Simulation summary

[BEEF-vdW on rescaled rev-vdW-DF2 geometries] inward hopping of H at the Mo (100) facet, weakest-bound H_ads of 8 per cell (10.1 atoms nm⁻²), starting in the first 2.15 Å below the surface and ending 2.15–4.3 Å below it, both at minimum-energy sites, coadsorbates staying on the surface (remark: not checked against measurements): overall energy barrier without zero-point correction = 0.37 eV
[LAK on r2SCAN geometries] amorphous In-Zn mixed oxide with a molar In-to-Zn ratio of 5:1, In atom (neighbours O at 2.03, 2.18, 2.22, 2.24, 2.24 and 2.32 Å; nearest metal In at 3.19 Å; 2.56 Å from the defect) at interstitial H (charge +1; as a hydroxyl; nearest metals Zn at 2.5 Å, In at 2.6 Å, In at 2.7 Å, In at 2.9 Å and In at 3.1 Å) (remark: such values missed their lab check, which had only other elements; a learned potential made the glass): ¹¹⁵In NQCC (C_Q) = -246 MHz, electric-field-gradient (EFG) asymmetry η = 0.15